[r²SCAN] amorphous InGaZnO4 cooled from the melt at 270 K/ps, Zn atom (bonded to 4 O and 1 H; to 5 O without the defect; 1.70 Å from the defect) at an O vacancy holding two H (charge +2; as one H on metal and a hydroxyl; the missing O was bonded to 2 In and 2 Zn; nearest metals Zn at 1.7 Å, Zn at 1.9 Å, In at 2.9 Å, In at 3.4 Å and Ga at 3.5 Å) (remark: not checked against measurements; a learned potential made the glass; includes a lasting rearrangement of the glass; without the cell's charged background, about 0.2 eV higher per unit of positive charge; with the core hole its sign may differ): Zn 1s binding energy shift in the initial-state approximation, relative to the Zn mean in the pristine film = 0.89 eV, initial-state Zn 1s core-level shift (CLS) from the same atom's binding energy in the pristine structure = 0.84 eV